Calculated properties

hexagonal Al1 C2 V5 [#187]
functional: DFT-PBEsol
volume: 11.5 Å³ per atom

tetragonal Ir5 Rh3 [#119]
functional: BEEF-vdW
density of states within about 0.2 eV of the Fermi level: 1.152 states/eV per atom

tetragonal Ga1 N1 [#136]
functional: DFT-r2SCAN
computed smallest direct gap: 2.310 eV
experimental value: Ga1 N1 (P63mc): band gap = 3.44 eV (direct)

orthorhombic Cd1 Mn2 S1 Se2 [#44], fixed CdZn2SSe2 cell
functional: DFT-HSE06
net magnetic moment: 1.67 μB per atom

pyrochlore Bi2Sn2O7
functional: DFT-HSE06
computed smallest direct gap: 4.224 eV
median energy of the optical transitions: 7.427 eV

orthorhombic Cd3 Mg1 O4 [#65], P2/m ordered phase
functional: N12
computed band gap: 0.17 eV

rhombohedral Al2 N8 Sc3 Y3 [#160], under uniaxial strain of -0.75% in the [1-100] direction
functional: HISS
computed smallest direct gap: 2.390 eV
energy relative to the unstrained cell: 0.618 meV/atom
uniaxial stress, positive in tension: -2.294 GPa

thortveitite-type In2Ge2O7 [#12], (100) in-plane biaxial strain of -3.6%
functional: PBE0-1/3
computed band gap: 5.58 eV
experimental value: unstrained In2Ge2O7 (C2/m): band gap = 4.43 eV

Cu2Ni3Sn2 [Cm], +1.5% shear strain between [100] and [010]
functional: DFT-r2SCAN
mean distance to the nearest neighbour: 2.455 Å
shortest distance from Ni to its first shell of neighbours: 2.402 Å
longest distance from Ni to its first shell of neighbours: 2.655 Å

trigonal S4 Se2 Sn2 Ti1 [#156]
functional: AK13
computed smallest direct gap: 0.476 eV

orthorhombic As3 In5 N2 [#44]
functional: PET-OMat-S (machine-learned potential)
formation energy: 0.01 eV per atom

BiSbTe3, sheet
functional: DFT-PBEsol
ionization potential: 5.14 eV

monoclinic Fe2 Nb1 Pd8 [#12]
functional: DFT-HSE06
net magnetic moment: 0.67 μB per atom

rhombohedral Hg2 Mg3 Se1 Te4 [#160]
functional: DFT-HSE06
density: 5.368 g/cm³
mean distance to the nearest neighbour: 2.761 Å
lattice constant a: 4.539 Å
lattice constant c: 55.31 Å
mean distance from the Mg site to its 4 nearest neighbours: 2.764 Å

tetragonal Cu1 O4 S1 [#82], fixed AgSO4 cell
functional: DFT-HSE06
largest spin moment on one atom: 0.791 μB
experimental value: unstrained Cu1 O4 S1 (Pnma): ordered moment = 0.83 μB (for Cu, 4.2 K)

monoclinic Al4 Ba1 O7 [#15], under uniaxial strain of +3.6% in the [001] direction
functional: DFT-r2SCAN
mean electron effective mass: 0.43 electron masses